Calculated properties

Task: estimate the r2SCAN-D4/SMD//B3LYP-D4 with no outer waters and a literature proton hydration energy result for the acid dissociation [SnCl₂(H₂O)] ⇌ [SnCl₂(OH)]⁻ + H⁺ in water (remark: the same calculation in ωB97M-V/SMD missed its lab check; the method's mean absolute error on like measurements is 4.0 log units).
Answer: pKa at 25 °C 3.7

Task: estimate the ωB97M-V/C-PCM//B3LYP-D4 with no outer waters and a literature proton hydration energy result for the formation of [Hf(HPO₄)₂(OH)(H₂O)₂]⁻ from aqueous [Hf(HPO₄)(H₂PO₄)(OH)(H₂O)₃] with release of H₂O and H⁺ (ligand, in any protonation state: phosphate) (remark: the same calculation in ωB97M-V/SMD missed its lab check).
Answer: pKa at 25 °C -0.1

Q: What does ωB97M-V/SMD//B3LYP-D4 with no outer waters and a literature proton hydration energy give for the ionization of [Pt(C₂H₇NO)(H₂O)₂]²⁺ in water to H⁺ and the conjugate base [Pt(C₂H₆NO)(H₂O)₂]⁺ (ligand, in any protonation state: ethanolamine) (remark: this method missed its lab check; the method's mean absolute error on like measurements is 4.1 log units)?
A: The pKa at 25 °C is -1.6 and the standard Gibbs energy of reaction at 25 °C is -9.2 kJ/mol.

Task: estimate the PBE0-D3(BJ)/SMD//B3LYP-D4 with 12 explicit outer waters result for H⁺ release from aqueous [Cd(C₂H₃O₂)(H₂O)₅]⁺ with elimination of H₂O to form dissolved [Cd(C₂H₃O₂)(OH)(H₂O)₃] (ligand, in any protonation state: acetate) (remark: the same calculation in ωB97M-V/SMD missed its lab check; the method's mean absolute error on like measurements is 2.2 log units).
Answer: pKa at 25 °C 7.2

Task: estimate the PBE0-D3(BJ)/SMD//B3LYP-D4 with 12 explicit outer waters result for the aqueous equilibrium [Pd(SO4)(H2O)3] ⇌ [Pd(SO4)(OH)(H2O)2]⁻ + H⁺ (ligand, in any protonation state: sulfate) (remark: the same calculation in ωB97M-V/SMD missed its lab check; the method's mean absolute error on like measurements is 2.2 log units).
Answer: pKa at 25 °C 7.4

Q: What does ωB97M-V/SMD//B3LYP-D4 with 12 explicit outer waters give for the ionization of [Ce(HO₂)₂(H₂O)₅]²⁺ in water to H⁺ and the conjugate base [Ce(HO₂)(O₂)(H₂O)₅]⁺ (ligand, in any protonation state: peroxide) (remark: this method missed its lab check; the method's mean absolute error on like measurements is 1.6 log units)?
A: The pKa at 25 °C is 0.9 and the standard Gibbs energy of reaction at 25 °C is 5.1 kJ/mol.

Task: estimate the PBE0-D3(BJ)/SMD//B3LYP-D4 with no outer waters and a literature proton hydration energy result for the formation of [Bi(C₂H₆O₇P₂)(H₂O)₆]⁺(aq) from [Bi(C₂H₇O₇P₂)(H₂O)₇]²⁺(aq) with release of H⁺ and H₂O into solution (ligand, in any protonation state: 1-hydroxyethane-1,1-diphosphonate) (remark: the same calculation in ωB97M-V/SMD missed its lab check; the method's mean absolute error on like measurements is 4.1 log units).
Answer: pKa at 25 °C -2.4

Task: estimate the ωB97M-V/C-PCM//B3LYP-D4 with no outer waters and a literature proton hydration energy result for the ionization of [Zr(C₆H₆O₇)(H₂O)₅]²⁺ in water to H⁺ and the conjugate base [Zr(C₆H₅O₇)(H₂O)₅]⁺ (ligand, in any protonation state: citrate) (remark: the same calculation in ωB97M-V/SMD missed its lab check).
Answer: pKa at 25 °C -6.6

Task: estimate the r2SCAN-D4/SMD//B3LYP-D4 with 12 explicit outer waters result for the aqueous equilibrium [Co(C2H3O2)(H2O)5]²⁺ ⇌ [Co(C2H3O2)(OH)(H2O)4]⁺ + H⁺ (ligand, in any protonation state: acetate) (remark: the same calculation in ωB97M-V/SMD missed its lab check; the method's mean absolute error on like measurements is 2.6 log units).
Answer: pKa at 25 °C -0.4

Task: estimate the ωB97M-V/SMD//B3LYP-D4 with no outer waters and a literature proton hydration energy result for the aqueous reaction [Sc(NH₂OH)(H₂O)₆]3+ ⇄ [Sc(NH₂O)(H₂O)₅]2+ + H₂O + H+ (ligand, in any protonation state: hydroxylamine) (remark: this method missed its lab check; the method's mean absolute error on like measurements is 4.1 log units).
Answer: pKa at 25 °C -3.9 and standard Gibbs energy of reaction at 25 °C -22.2 kJ/mol

Task: estimate the LC-ωPBE-D3(BJ)/SMD//B3LYP-D4 with no outer waters and a literature proton hydration energy result for the acid dissociation [B(H₂PO₄)(OH)₂] ⇌ [B(HPO₄)(OH)₂]⁻ + H⁺ in water (ligand, in any protonation state: phosphate) (remark: the same calculation in ωB97M-V/SMD missed its lab check; the method's mean absolute error on like measurements is 4.1 log units).
Answer: pKa at 25 °C 0.1

Task: estimate the LC-ωPBE-D3(BJ)/SMD//B3LYP-D4 with no outer waters and a literature proton hydration energy result for the formation of [TeOF(OH)₂]⁻ from aqueous [TeF(OH)₃(H₂O)] with release of H₂O and H⁺ (remark: the same calculation in ωB97M-V/SMD missed its lab check; the method's mean absolute error on like measurements is 4.1 log units).
Answer: pKa at 25 °C 7.1